Task: estimate the HSE06 hybrid DFT result for a (001) slab of cobalt silicide (Co3Si) in Cmcm (d_slab = 7.3 Å) (remark: doubtful: it includes the strain energy of another functional's geometry).
Answer: surface energy σ 1.24 J m⁻²

Q: What does r2SCAN+rVV10 give for a (100) slab of avogadrite (KBF4) in Pnma (d_slab = 4.3 Å)?
A: The surface energy σ is 0.27 J m⁻².

Task: estimate the PET-OMAD-S+D3(BJ) (machine-learned potential) result for a (010) slab of magnesium cadmium telluride (MgCdTe2) in Cm (d_slab = 6.9 Å).
Answer: surface energy σ 0.53 J m⁻²

Task: estimate the r2SCAN+SOC result for the (100) surface of AcZn2VN4 in I-42m (13.4 Å film) (remark: doubtful: it includes the strain energy of another functional's geometry).
Answer: surface energy σ 1.40 J m⁻²

Task: estimate the HSE06 hybrid DFT result for intermetallic Ta4Ru3Al(110) surface in P4/mmm (d_slab = 6.3 Å) (remark: doubtful: it includes the strain energy of another functional's geometry).
Answer: surface energy σ 2.23 J m⁻²

Task: estimate the DFT (PBEsol) result for a (010) slab of rubidium sodium arsenide (RbNa5As2) in Immm (d_slab = 13.4 Å).
Answer: surface energy σ 0.27 J m⁻²

Task: estimate the DFT (PBEsol) result for intermetallic CaPd4Bi2(100) surface in P42/mnm (d_slab = 4.0 Å).
Answer: surface energy σ 1.10 J m⁻²

Task: estimate the r2SCAN meta-GGA result for the (110) surface of Y2RuCo in Fm-3m (9.4 Å film) (remark: doubtful: the reference from which the result counts may be unsound).
Answer: surface energy σ 1.28 J m⁻²

Task: estimate the Stillinger-Weber (force field) result for the (010) surface of HgZn2Se3 in Cc (18.5 Å film).
Answer: surface energy σ 0.74 J m⁻²

Task: estimate the HSE06 hybrid DFT result for a (001) slab of zinc antimonide (ZnSb2) in P21/c (d_slab = 12.9 Å).
Answer: surface energy σ 0.48 J m⁻²

Q: What does HSE06 hybrid DFT give for a (100) slab of lanthanum copper oxide (La2Cu2O5) in Pbam (d_slab = 8.1 Å) (remark: doubtful: it includes the strain energy of another functional's geometry)?
A: The surface energy σ is 1.44 J m⁻².

Q: What does SOGGA give for intermetallic BaSrMg2Bi4(100) surface in I4mm (d_slab = 9.3 Å) (remark: doubtful: it includes the strain energy of another functional's geometry)?
A: The surface energy σ is 0.63 J m⁻².

Task: estimate the mBEEF result for a (010) slab of silver thallium chromium chloride (AgTl2CrCl6) in C2/m (d_slab = 13.8 Å) (remark: doubtful: it includes the strain energy of another functional's geometry).
Answer: surface energy σ 0.17 J m⁻²

Q: What does r2SCAN meta-GGA give for intermetallic ScPtNiGa(10-10) surface in P63mc (d_slab = 3.6 Å)?
A: The surface energy σ is 2.06 J m⁻².

Q: What does r2SCAN+D3(BJ) give for a (10-10) slab of calcium copper indium silicide (Ca3CuIn3Si2) in P-62m (d_slab = 12.5 Å) (remark: doubtful: it includes the strain energy of another functional's geometry)?
A: The surface energy σ is 1.09 J m⁻².

Q: What does SG4 give for Y2SSeH2(11-20) surface in P-3m1 (d_slab = 3.8 Å) (remark: doubtful: it includes the strain energy of another functional's geometry)?
A: The surface energy σ is 0.89 J m⁻².